1. clean β-Ga2O3(010) surface, W atom (in F5W; bonded to 5 F, and to 2 O of the surface) of reacted WF6 (split into F5W (on Ga and O) and F (on Ga)), coverage 0.73 × 10¹⁴ cm⁻²: r²SCAN on r²SCAN+rVV10 geometries (remark: the surface is metastable, as it has a lower form; other products may be lower) initial-state Bader charge of W (no core hole) 3.26 e
2. hafnon (HfSiO4), N–Si complex (N_O–Si_Hf), charge state 0, Cs symmetry: RPBE at r²SCAN's lattice (remark: may depend on the cell's size and k-points) average Si–O bond length over 3 bonds to the defect Si 1.838 angstrom, defect bond length d_N-Si (shortest) 1.764 angstrom
3. CdTe in F-43m, cubic, under equibiaxial tensile strain in the (111) plane, relaxed along the normal: r2SCAN (remark: past the first instability in r2SCAN) in-plane normal stress in the [1-10] direction at the highest stress (tensile positive, compressive negative) 6.71 GPa, in-plane normal stress component orthogonal to [1-10] at the stress maximum (positive if tensile) 6.71 GPa, minimum Cd–Te distance at maximum stress among atoms that are neighbors in the unstrained crystal 2.78 angstrom, largest separation of initially neighbouring cadmium and tellurium atoms at the highest stress reached 3.26 angstrom
4. an intermediate of the gas-phase ligand exchange MnCp2 + Al(CH3)3 → Mn(CH3)Cp + Al(CH3)2Cp, sextet, with both the old and the new bonds: ωB97X-D3(BJ) Al–C distance (bond formed in the reaction) 2.14 angstrom, MBO(Al–C) for the bond formed during the reaction 0.80
5. gas-phase dissociative electron attachment e⁻ + GeCl2(OMe2) → GeCl(OMe2) + Cl⁻: CCSD(T)//ωB97X-D3(BJ) (remark: not checked against measurements) thermochemical threshold at 0 K 0.59 eV
6. SrZrO3 (perovskite, 8 f.u.) with 1 Sc-for-Zr and 1 Ta-for-Zr substitutions, space group P-1, lowest-energy configuration sampled, fully relaxed at zero pressure: r²SCAN+rVV10 (remark: not checked against measurements) mean bond distance around Sr 2.679 angstrom, shortest bond distance involving strontium 2.495 angstrom, effective number of neighbours coordinating strontium 8, maximum displacement of strontium atoms from their ideal sites 0.21 angstrom, mean bond distance around Zr 2.093 angstrom, shortest bond distance involving zirconium 2.069 angstrom
7. first transition state in the aqueous cleavage of the Si-O bond of Si(CH=CH2)(CH3)2-OSiH3 (a cluster model of a silylated oxide or low-k film) by OH⁻, 3 further explicit waters, etchant at 1 mol/L, associative path; at this point: Si-O forms: ωB97M-V/SMD//B3LYP-D4 Si(central)–O(leaving) Wiberg index 0.60, IAO atomic charge at the Si centre 1.52 e, IAO atomic charge on the departing O atom -1.03 e, Wiberg bond index of the forming Si–O bond 0.16
8. unsupported (111) nanosheet comprising 6 cationic layers of m-ZrO2 (P21/c), bare, defects per 49 Å²: 1 Sr on Zr and 1 V_O, dopant position: cation layer 1 (surface): r²SCAN+rVV10 (remark: not checked against measurements; the k-mesh can miss a band edge) E_vac − E_VBM at the surface closest to the dopants 6.43 eV, ionization energy at the surface far from the dopants 6.78 eV, electron affinity χ on the dopant side 2.53 eV, electron affinity χ on the far side of the film 2.88 eV, theoretical E_g (counting any surface states) 3.90 eV
9. Si-Si bond oxidation of SiH3-SiH3 (silicon cluster model) by Br2 in aqueous solution, 3 additional explicit water molecules, 1 M etchant, single-step oxidation: ωB97M-V/SMD//B3LYP-D4 (remark: this method missed its lab check) ΔG of the reactant complex vs. separated reactants (25 °C) 33.3 kJ/mol, Gibbs energy of the transition state relative to the separated reactants (Si-O forms, Si-Br forms, Si-Si breaks and Br-Br breaks, 25 °C) 90.9 kJ/mol, Gibbs energy ΔG of the post-reactive complex relative to the reactants at infinite separation (25 °C) -285.2 kJ/mol
10. Si on C's site near the interface of SiO2 on 4H-SiC(1-100), 0.7 Å into the 4H-SiC from interface 1, at a site bonded to 4 Si: HSE06 (remark: one site in one model) net spin moment, q = +4 0.00 μ_B, nearest-neighbor distance of the Si atom, to O, charge state +4 1.592 angstrom, IAO atomic charge of Si for the defect in charge state +4 1.19 e
11. OH-functionalized Si(111) surface with one group bonded to each top-layer Si, band of the torsion of OH bonded to Si (mixed with the motion of the slab's own bonds; 5 modes per cell) at the reacting site before the step O-H* + HfCl4 → O-HfCl3* + HCl, computational cell 1.2 nm² in area: r²SCAN+rVV10 (remark: not checked against measurements; an idealized termination; less sure, as it couples to atoms that were held) IR band intensity per simulation cell (electric field along the surface normal) 0.1 km/mol
12. monoclinic HfO2, C–Ti complex (C_O–Ti_Hf), charge -1, spin 1/2, on the O site with 4 Hf at a mean 2.20 Å, about C1 symmetry, nucleus: O with 3 Hf at 2.09 to 2.22 Å and 1 Ti at 2.36 Å, 2.64 Å from the atom with the most spin: r²SCAN on HSE06 geometries (remark: this charge is never the stable one; in a test radical the isotropic part was over 25% off the all-electron value) a_iso(¹⁷O) -16.6 MHz, anisotropic ¹⁷O hyperfine coupling constant b (A∥ = a + 2b) -4.33 MHz
13. amorphous In-Ga-Zn oxide (In:Ga:Zn = 2:3:1), Ga atom (bonded to 4 O; 3.34 Å from the defect) at interstitial H (charge +1; as a hydroxyl; nearest metals Ga at 2.5 Å, Ga at 2.6 Å, Ga at 2.6 Å, Zn at 2.7 Å and In at 2.8 Å): r2SCAN (remark: such values missed their lab check; a learned potential made the glass; the sign means little, as η is near 1) quadrupole interaction constant C_Q of the ⁷¹Ga nucleus -14.4 MHz, EFG tensor asymmetry 0.92
14. the gas-phase protolysis GeH3OH + H2O → GeH2(OH)2 + H2: CCSD(T)//ωB97X-D3(BJ) ΔH_r(T = 298 K) -35.3 kJ/mol
15. the reaction Ti(N(CH3)2)3(Cp)* → Ti(N(CH3)2)3* + (Cp)* on Si-terminated C54-TiSi2(111) precovered with 8.8 Cl per nm², 1.82 nm² cell: rev-vdW-DF2 (remark: the surface itself rearranges; counts from the reactant's rearranged layer; may include a further rebuilding of the surface; a lower path may have been missed) Ti-C bond length in the transition state (breaking bond) 3.12 angstrom, magnitude of the TS imaginary frequency with the slab atoms held fixed 44 cm-1, transition-state net Bader charge of the adsorbate 0.70 e, ZPVE correction to the forward barrier height -0.08 eV
16. (111)-oriented bixbyite In2O3 with a bare surface, surface O atom (bonded to In, and to W of the adsorbate; 1.0 Å above the adsorbate-free surface's top heavy atom) beside reacted WF6 (split into F5W (on In and O) and F (on In)), coverage 0.56 × 10¹⁴ cm⁻²: r²SCAN ΔSCF on r²SCAN+rVV10 geometries (remark: its lab check passed, but had no case like this; other products may be lower) O 1s initial-state shift vs. the substrate line 1.46 eV